DFT (PBEsol) run on ordered Sc0.8Al0.2N (C2/m, #12) finished: mass per unit volume = 4.311 g/cm³, mean distance to the closest neighbouring atom = 2.171 Å, cell length a = 10.30 Å, lattice constant b = 3.111 Å, lattice parameter c = 7.618 Å, conventional unit-cell parameter β = 119.2 degrees
PET-OMat-S (machine-learned potential) run on Fe2CoNi (Cmcm, #63) finished: lowest zone-center optical phonon frequency (negative if imaginary) = 94.72 cm-1
MACE-MPA-0 (machine-learned potential) run on GdGa3O6 (Cm, #8) (remark: without LO-TO splitting) finished: highest optical phonon frequency at Γ = 678 cm-1
DFT (PBEsol) run on L10 FePd (P4/mmm, #123) finished: atomic volume = 13 Å³ per atom
DFT (PBE) run on NiSe, nanosheet finished: near-Fermi-level density of states (DOS, window half-width ≈ 0.2 eV) = 1.339 states/eV per atom
DFT (PBE) run on NiRhCo2 (R-3m, #166) finished: formation energy = 0.1 eV atom⁻¹
r2SCAN0 run on NiSnCl6 (R3) finished: largest local spin magnetic moment μ_spin = 1.703 Bohr magnetons
PET-OMat-S (machine-learned potential) run on TiCoPt3Si10 (R3m) finished: formation energy = -0.4 eV atom⁻¹
DFT (PBEsol) run on SbGaSe2Te, sheet, +0.5% biaxial strain in its plane (remark: doubtful: the gap is so narrow that the bands may be crossed or inverted) finished: computed direct band gap = 0.919 eV
MACE-MPA-0 (machine-learned potential) run on TaTiSi2 (P21/m, #11) finished: formation energy = -0.6 eV atom⁻¹
PBE+U run on Mn2Ti2O7 (C2/m, #12) finished: atomic volume = 13 Å³ per atom
PET-OMat-S (machine-learned potential) run on Cr3Fe3Ni2C2 (P-4m2, #115), -1.6% uniaxial strain along [110] finished: atomic volume = 11 Å³ per atom